DFT results

[vdW-DF-cx] orthorhombic SnSi2O6 [C222]: average electron effective mass = 0.78 m₀
[GGA-PBEsol] SnGe3Si2N8 [Imm2], +1% biaxial strain in the (001) plane: average electron effective mass = 0.24 m₀
[GGA-PBE] tetragonal CaPbTi2O6 [P4mm], at p = 5 GPa (remark: doubtful): average electron effective mass = 0.69 m₀
[GGA-PBEsol] trigonal LiBS2 [P3m1] (remark: doubtful: the k-points may have missed a band edge, or a crossing of bands): average electron effective mass = 0.40 m₀
[r²SCAN] Mo2S3Se, sheet, +1.5% uniaxial strain along a shortest lattice vector: average electron effective mass = 0.44 m₀
[GGA-PBEsol] rhombohedral MgCdSn2O6 [R3], +2% uniaxial strain parallel to [1-100]: average electron effective mass = 0.22 m₀
[GGA-PBEsol] Sc2InN3 [Immm]: average electron effective mass = 0.41 m₀
[r²SCAN] monoclinic Ga3AlPAs3 [Cm], (010) plane strained biaxially by +1.6%: average electron effective mass = 0.09 m₀